{"formula": "Al5P3As2", "sg": "Cm", "case": "neutral P vacancy (site 3 of 3), 30-atom cell", "xc": "WC", "remark": "doubtful", "net spin moment of the cell [μB]": 0.332, "largest spin moment on one atom [μB]": 0.074}
{"formula": "NaScO2", "sg": "I41/amd", "case": "Zr substituting for Sc, 1 in 8", "xc": "B3LYP", "remark": "doubtful", "net spin moment of the cell [μB]": 0.003, "largest spin moment on one atom [μB]": 0.001}
{"formula": "BaCaW2O8", "sg": "C2", "case": "Cl substituting for O (site 2 of 2), 1 in 16", "xc": "DFT-PBE", "net spin moment of the cell [μB]": 1}
{"formula": "CdF2", "case": "neutral V_{Cd} in a sheet, 36 atoms per supercell", "xc": "revPBE+D3(BJ)", "net spin moment of the cell [μB]": 2, "largest spin moment on one atom [μB]": 0.157}